Computed values

| Crystal | System | Theory | Remark | Result |
|---|---|---|---|---|
| hydrogen-terminated Ge(111) surface | reaction GeCl2(g) + H* → GeHCl2* (insertion in a surface bond) at a surface Ge atom, 1.25 nm² slab cell | r2SCAN+rVV10 | not checked against measurements | barrier height referenced to the adsorbed state 1.01 eV; saddle-point energy relative to the separated reactants 0.49 eV; reverse barrier 1.64 eV; overall reaction barrier, maximum energy rise from any state to a subsequent state 1.01 eV |
| amorphous In2O3 | reaction In-O + H2 → In-H + H-O of one molecule with one In-O bond, at one 2.13 Å bond picked for a low transition state, with the attacked In bonded to 5 O, and the leaving O to 4 In at angles of 102°, 112° and 141° to the bond | rev-vdW-DF2 on r2SCAN+rVV10 geometries | barely checked against measurements; a learned potential made the glass; other bonds change too; probably about 0.2 eV too low, to judge by coupled cluster on molecules; the search is unsure in glasses with a metal; reducing the cations instead may be far more favourable; next to no barrier is left with zero-point energy | activation energy E_a from the lowest-energy pre-reaction state at the bond 0.03 eV |
| single-silanol-terminated (101) surface of α-cristobalite SiO2 with a hydroxyl density of 4.9 nm⁻² | etch step (*O)3SiCl + HCl(g) + H2O(g) → (*O)2SiCl2 + *OH + H2O(g) (HCl breaking the Si-O back bond, with H2O as the proton's relay), periodic slab with a lateral area of 1.63 nm² | RPBE//r2SCAN+rVV10 | r2SCAN+rVV10 missed its lab check on barriers; a higher saddle may lie on the way; a lower path may exist; a proton is already shared or passed in the adsorbed state | E_act (adsorbed reactants → TS) 2.40 eV |
| glassy GeSe | reaction Ge-Se + H2O → Ge-OH + H-Se of one molecule with one Ge-Se bond, bond with min. E_TS among those tested | r2SCAN+rVV10 | barely checked against measurements; a learned potential made the glass; probably about 0.2 eV too low, to judge by coupled cluster on molecules | activation energy E_a from the lowest-energy pre-reaction state at the bond 0.68 eV |
| β-Si3N4(0001) with a mixed termination of 6.0 NH2 nm⁻² and 6.0 NH nm⁻² | etch step (*N)2Si(OH)2 + HF(g) → (*N)SiF(OH)2 + *NH (HF breaking the Si-N back bond; once the site has reacted with 1 H2O; the site also has a dative bond to *NH2), periodic slab with a lateral area of 1.50 nm² | RPBE//r2SCAN+rVV10 | r2SCAN+rVV10 missed its lab check on barriers; a higher saddle may lie on the way; a lower path may exist; includes the relief of any strain from the step before | E_act (adsorbed reactants → TS) 1.59 eV; relative TS energy (separated reactants = 0) 1.05 eV |
| Si(100)-(2×1) slab fully Cl-capped at the dimers, one Cl per dimer atom | etch step (*Si)2(*SiCl)SiCl + Cl(g) → (*Si)(*SiCl)SiCl2 + *Si• (Cl• breaking the Si-Si back bond; biaxially strained by -2%), lateral cell area of 1.14 nm² | rev-vdW-DF2//r2SCAN+rVV10 | r2SCAN+rVV10 missed its lab check on barriers; a barrierless path may exist; a lower path may exist; semilocal DFT tends to lower or remove radicals' barriers; the saddle may be that of another motion | activation barrier from an intermediate 0.25 eV |
| amorphous HfF4 | ligand transfer F* + CCl4 → Cl* + CFCl3, which hands Cl to a top Hf atom (originally bonded to 6 F), 1.39 nm² cell | HSE06-D3(BJ)//r2SCAN+rVV10 | r2SCAN+rVV10 missed its lab check on barriers; one site of one small amorphous model; the saddle may be that of another motion | E(TS) − E(adsorbed state) 0.71 eV; transition-state energy vs. reactants at infinite separation 0.26 eV; E_TS − E_products(ads) 0.48 eV; overall activation barrier including product desorption (maximum energy increase from any state to a subsequent one) 0.71 eV |
| otherwise adsorbate-free InAs(110) surface | reaction H2(g) + Cl* → H* + HCl(g) (exchange with a surface group; the molecule's H atom bonds to the surface group's Cl atom, and the rest of the molecule stays on the surface) at a surface In atom, H bonded to a neighbouring As, A = 1.57 nm² per cell | RPBE//r2SCAN+rVV10 | not checked against measurements; a lower path may exist | barrier height referenced to the adsorbed state 1.70 eV; saddle-point energy relative to the separated reactants 1.73 eV; barrier for the back reaction of the adsorbed products 0.74 eV |
| hydroxylated wurtzite ZnO(10-10), with 3.0 terminal OH, 3.0 bridging OH and 3.0 H2O per nm² | etch step *Zn + *OH + HF(g) + H2O(g) → *Zn-F + H2O(g) + H2O(g) (HF turning OH into H2O, with H2O as the proton's relay), periodic slab with a lateral area of 1.34 nm² | HSE06-D3(BJ)//r2SCAN+rVV10 | not checked against measurements | E_act (adsorbed reactants → TS) 0.35 eV; relative TS energy (separated reactants = 0) -0.96 eV; transition-state energy relative to the adsorbed products 0.28 eV; overall E_a (max. rise from any state to a later one, incl. desorption) 1.00 eV |
| otherwise H-covered 4H-SiC(0001) | reaction H(g) + CH3* → CH2* + H2(g) (abstraction by a radical) at a surface Si atom, a neighbouring Si bears H, 0.98 nm² cell | rev-vdW-DF2//r2SCAN+rVV10 | r2SCAN+rVV10 missed its lab check on barriers | barrier height referenced to the adsorbed state 0.25 eV; saddle-point energy relative to the separated reactants 0.17 eV; barrier for the back reaction of the adsorbed products 0.44 eV; effective energy barrier including the desorption step (largest climb from any state to any later state) 0.25 eV |
| Mo(110) clean surface | reaction Ti(NMe2)3* → Ti(NMe2)2* + NMe2* (further dissociation; following Ti(NMe2)4 → Ti(NMe2)3* + NMe2*; the grafted Ti is bonded to four Mo of the surface), 1.12 nm² slab cell | rev-vdW-DF2//r2SCAN+rVV10 | not checked against measurements | activation energy 0.63 eV; reverse barrier 0.25 eV |
| hydroxylated m-ZrO2(-111) with 4.5 bridging OH groups per nm² | reaction O-H* + AlMe2Cl → O-AlMeCl* + CH4 (first ligand exchange), 1.33 nm² slab cell | ωB97M-V//r2SCAN+rVV10 | r2SCAN+rVV10 missed its lab check on barriers; a lower path may exist | barrier height referenced to the adsorbed state 0.91 eV |
| (2×1) Si0.5Ge0.5(100) with one hydrogen atom chemisorbed on each atom of the surface dimers | etch step Cl2(g) → Cl (on a further Ge) + Cl (on a further Si), with the surface's Ge-Si parted (the first reaction of Cl2 near the Si-Ge dimer bond of (*GeH)(*Si)2SiH), at a site with one Si that starts bonded to H at 1.49, Si at 2.35, Si at 2.36 and Ge at 2.46 Å, 1.22 nm² cell | RPBE//r2SCAN+rVV10 | r2SCAN+rVV10 missed its lab check on barriers; a lower path may exist; another bond may react more easily; one random arrangement of the alloy | E_act (adsorbed reactants → TS) 0.33 eV; relative TS energy (separated reactants = 0) 0.43 eV; reverse barrier 2.75 eV; effective barrier (largest energy rise from an earlier to a later state along the pathway) 0.43 eV |
| otherwise clean AlN(11-20) | reaction NH3(g) + C2H5* → NH2* + C2H6(g) (exchange with a surface group; the molecule's H atom bonds to the surface group's C atom, and the rest of the molecule stays on the surface) at a surface Al atom, a neighbouring N bears H, 1.07 nm² cell | r2SCAN+rVV10 | not checked against measurements | E_act (adsorbed reactants → TS) 1.35 eV; relative energy of the TS (separated reactants = 0) -0.43 eV |
| uncovered GaAs(110) surface | reaction Ti(NMe2)4 → Ti(NMe2)3* + NMe2* (dissociative adsorption), 1.35 nm² slab cell | HSE06-D3(BJ)//r2SCAN+rVV10 | r2SCAN+rVV10 missed its lab check on barriers; a higher saddle may lie on the way; the saddle covers only a later part of the step; the saddle may be that of another motion | barrier height referenced to the adsorbed state 0.58 eV; saddle-point energy relative to the separated reactants -1.18 eV; overall reaction barrier, maximum energy rise from any state to a subsequent state 0.58 eV |
| otherwise adsorbate-free InN(10-10) surface | reaction OH* → O* + H* (decomposition of an adsorbed fragment; the group's H moves to a surface N atom that is three or more bonds from its site, and its O atom bonds to a surface In atom that is two bonds from its site) at two bonded surface atoms (In-OH and N-H), 1.61 nm² slab cell | r2SCAN+rVV10 | this method missed its lab check on barriers | activation energy 0.96 eV; reverse barrier 0.72 eV |